compound  case  method  remark  result
the reaction Si2H6* → SiH3SiH2* + H* on Mo(110) precovered with 10.7 O per nm²  1.12 nm² cell  optB88-vdW//rev-vdW-DF2  the same calculation in rev-vdW-DF2 missed its lab check on clean surfaces' barriers; the layer rearranges into a lower form than its reference; the layer rearranges into a higher form than its reference, and a lower one may exist; an adsorbed state may be short-lived; the layer has a lower arrangement that the search missed; the barrier may be too low, as DFT didn't follow the whole path  reverse barrier referenced to the products adsorbed separately 1.25 eV
Co(CO)(NO)* dissociation to Co(NO)* + CO* on Si-precovered CoSi(100) (Co/Si termination, 15.4 Si adatoms nm⁻²)  surface cell area 1.17 nm²  optB88-vdW//rev-vdW-DF2  the same calculation in rev-vdW-DF2 missed its lab check on clean surfaces' barriers; the surface itself rearranges  reverse barrier referenced to the products adsorbed separately 1.15 eV
elementary step H2* → 2H* on Rh(111) in the presence of 1.3 acac* per nm²  1.57 nm² cell, acac: acetylacetonate  r²SCAN+rVV10//rev-vdW-DF2  the same calculation in rev-vdW-DF2 missed its lab check on clean surfaces' barriers; the slab's lower magnetic state isn't used  reverse barrier referenced to the products adsorbed separately 0.63 eV; TS energy vs. gas-phase reactant -0.62 eV
the reaction Ni(acac)* → Ni* + acac* on Al/Ni-terminated NiAl(110) precovered with 6.4 O per nm²  0.94 nm² cell, acac: acetylacetonate  optB88-vdW//rev-vdW-DF2  the same calculation in rev-vdW-DF2 missed its lab check on clean surfaces' barriers; the saddle has no imaginary mode on a rigid slab; the search may have missed a lower arrangement of the layer  reverse barrier referenced to the products adsorbed separately 0.33 eV; change in apparent activation energy relative to the clean surface, both measured from the gas phase -0.46 eV